Simulation summary

At the HSE06 hybrid DFT level, W on Hf's site next to a vacancy of O in monoclinic HfO2 (P21/c) (charge +1, spin 1/2, on the O site with 4 Hf at a mean 2.20 Å, about C1 symmetry, nucleus: Hf with 7 O at 2.03 to 2.25 Å, 3.34 Å from the atom with the most spin) shows a spin density integrated over the atom's Voronoi cell of 0.001 electrons and a d-orbital spin population in the atom's PAW sphere of 0.001 electrons.

According to HSE06 hybrid DFT, the chlorine–scandium complex (Cl(C)–Sc(Si)) in 4H-carborundum (P63mc) (4H polytype, charge +1, spin 1/2, on the quasi-cubic site of C and the quasi-cubic site of Si, about Cs symmetry, nucleus: Cl with 3 Si at 2.24 to 2.53 Å and 1 Sc at 2.49 Å, part of the defect, 2.53 Å from the atom with the most spin) has a spin density integrated over the atom's Voronoi cell of 0.024 electrons, a PAW-sphere s spin population of the atom of 0.008 electrons, a p-orbital spin population in the atom's PAW sphere of 0.004 electrons and a d-orbital spin population in the atom's PAW sphere of 0.003 electrons.

According to HSE06 hybrid DFT, the bismuth–tellurium complex (Bi(Si)–Te(Si)) in elemental silicon-I (charge 0, spin 1/2, about C3v symmetry, nucleus: Si with 4 Si at 2.36 Å, 4.48 Å from the atom with the most spin, mean of 3 alike, the lower in isotropic coupling's size of 2 such) (remark: probably depends on the cell's size) has a spin density integrated over the atom's Voronoi cell of 0.002 electrons and a PAW-sphere s spin population of the atom of 0.002 electrons.